[r2SCAN] Sn6Rh7Dy4 (space group Im-3m): bulk modulus K = 130 GPa
[r2SCAN] Pt2NiMgB (space group P-62m): formation energy from the elements = -0.49 eV per atom
[PBE] CuBaF4 (space group R-3): formation energy from the elements = -2.67 eV per atom
[r2SCAN] Na6O5 (space group R3m): average volume per atom = 13.0 A^3/atom
[r²SCAN+U] RbNiPdF5 (space group Amm2): largest atom-resolved magnetic moment = 1.73 Bohr magnetons, μ0M = 0.00 T, FM stabilisation energy against the most favourable competing order = -146 meV per magnetic atom
[r²SCAN+rVV10] EuCO3 (space group P21/m): formation energy from the elements = -2.42 eV per atom
[r2SCAN] Na3MnCO3As (space group P21): magnetic moment = 0.00 μB per atom
[PBE] ZnRb2O2 (space group I4/mmm): mass per unit volume = 3.68 g/cc, ΔE vs. competing phases = -103 meV/atom, cohesive energy of the solid = 3.05 eV per atom
[LAK] Si (space group I-42d): formation energy from the elements = 0.11 eV per atom
[r2SCAN] ReGeAs (space group C2/m): formation energy from the elements = -0.03 eV per atom
[PBE] ReAuO4 (space group Cmcm): formation energy from the elements = -1.16 eV per atom
[r2SCAN] TlBa2Cs (space group Fm-3m): calculated E_gap = 0.00 eV
[HSEsol] LuLaGe2Cl14 (space group P3): calculated lowest direct bandgap = 6.02 eV, mass per unit volume = 2.30 g/cc, ΔE vs. competing phases = 33 meV/atom
[r²SCAN+U] V4Cr3Li3O10 (space group C2/m): average volume per atom = 9.3 A^3/atom
[r2SCAN] OsPaB4 (space group Cmmm): DOS asymmetry about the Fermi level (excess of states just below over just above) = -4 %, DOS on the side of EF with fewer states = 0.34 per eV per atom
[r²SCAN+rVV10] KBO2 (space group R-3c): mass per unit volume = 2.47 g/cc, ΔE vs. competing phases = -44 meV/atom, cohesive energy of the solid = 5.73 eV per atom; vs experiment: density 2.3 g/cm³ (298 K)